DFT results

compound  space group  system  method  result  observed
GaAlP2  P-4m2  +2% biaxial strain in the (001) plane  DFT (PBEsol)  cell parameter a 3.934 angstrom; c-axis lattice parameter 5.339 angstrom; density 3.188 g/cm^3; mean nearest-neighbour distance 2.376 angstrom; min. Ga–1NN distance 2.379 angstrom; largest Ga–ligand distance in the first coordination shell 2.379 angstrom  -
CrB-type nickel monoboride  -  under biaxial strain of -3.6% in the (100) plane  DFT (PBEsol)  cell parameter a 3.015 angstrom; lattice constant b 7.043 angstrom; c-axis lattice parameter 2.861 angstrom; density 7.598 g/cm^3; mean nearest-neighbour distance 1.867 angstrom; min. B–1NN distance 1.735 angstrom  NiB (oC8, Cmcm): a = 2.93 Å (on the paper's own axes); unstrained NiB (CrB type, Cmcm): density = 7.13 g/cm³
galena (lead sulphide)  -  -  DFT (r2SCAN)  cell parameter a 5.975 angstrom; density 7.451 g/cm^3; mean nearest-neighbour distance 2.987 angstrom; min. Pb–1NN distance 2.987 angstrom; largest Pb–ligand distance in the first coordination shell 2.987 angstrom  a = 5.914 Å (galena), density = 7.6 g/cm³ (galena)
B2 TiRu  Pm-3m, cubic  -  DFT (PBEsol)  cell parameter a 3.046 angstrom; density 8.755 g/cm^3; mean nearest-neighbour distance 2.638 angstrom  a = 3.07 Å (B2)
Ti2CS MAX phase  -  -  DFT (PBEsol)  cell parameter a 3.166 angstrom; c-axis lattice parameter 11.14 angstrom; density 4.801 g/cm^3; mean nearest-neighbour distance 2.224 angstrom; min. S–1NN distance 2.479 angstrom; largest S–ligand distance in the first coordination shell 2.479 angstrom  a = 3.21, c = 11.22 Å (MAX phase), density = 4.62 g/cm³ (theoretical density from lattice parameters)
wurtzite gallium mononitride  P63mc, hexagonal  at 6 GPa  DFT (PBEsol)  cell parameter a 3.152 angstrom; c-axis lattice parameter 5.136 angstrom; density 6.295 g/cm^3; mean nearest-neighbour distance 1.927 angstrom; min. N–1NN distance 1.927 angstrom; largest N–ligand distance in the first coordination shell 1.933 angstrom  GaN (hexagonal, P63mc) at ambient pressure: a = 3.189, c = 5.186 Å; GaN (wurtzite, P63mc) at ambient pressure: density = 6.1 g/cm³ (300 K)
rock-salt PbSe  Fm-3m  -  DFT (PBEsol)  cell parameter a 6.104 angstrom; density 8.359 g/cm^3; mean nearest-neighbour distance 3.052 angstrom; min. Pb–1NN distance 3.052 angstrom; largest Pb–ligand distance in the first coordination shell 3.052 angstrom  a = 6.127 Å (NaCl type, 300 K), density = 8.269 g/cm³ (clausthalite, X-ray)
hexagonal vanadium diboride  -  at 15 GPa  DFT (PBEsol)  cell parameter a 2.942 angstrom; c-axis lattice parameter 2.929 angstrom; density 5.489 g/cm^3; mean nearest-neighbour distance 1.880 angstrom; min. V–1NN distance 2.243 angstrom; largest V–ligand distance in the first coordination shell 2.243 angstrom  VB2 (AlB2 type, P6/mmm) at ambient pressure: density = 5.1 g/cm³ (X-ray density); VB2 (C32, P6/mmm) at ambient pressure: a = 2.998, c = 3.056 Å (V-rich)